Calculated properties

TiNi5Pb2 (No. 139) was studied in r2SCAN, where its computed band-gap energy equals 0.00 eV.
GeSi11As (No. 8) was studied in HSE06, where its computed band-gap energy equals 0.72 eV.
Within HSE06, Ac3VO7 (No. 173) is found to have a computed band-gap energy of 4.25 eV.
ScSeS (No. 62) was studied in r²SCAN+rVV10, where its computed band-gap energy equals 0.00 eV.